Computed values

Calculations on interstitial hydrogen in amorphous InGaZnO4 (realization no. 6 of the 168-atom cell) with DD-PBE0 (remark: a learned potential made the glass; not checked against measurements) yield a transition level below conduction band (+1/-1, between each charge's most stable site, counting only the hydride at -1) of -0.55 eV and a transition level below conduction band (+1/-1, between each charge's most stable site) of -0.39 eV.